DFT results

CoFe2Mn (P2/m), under biaxial strain of +2% in the (001) plane, other dimensions fixed
functional: LDA
net magnetization: 2.00 μ_B/atom

HfZr3O8 (C222), +3% biaxial strain in the (100) plane
functional: PBE
average electron effective mass: 0.70 m_0

Na2MnNiO4 (I-4m2), -1.6% biaxial strain in the (100) plane
functional: PET-OMat-S (machine-learned potential)
atomic volume: 10.4 Å3/atom

SnGe7Si4 (P3m1)
functional: GFN1-xTB (tight binding)
remark: without LO-TO splitting
top zone-centre optical mode: 366 cm-1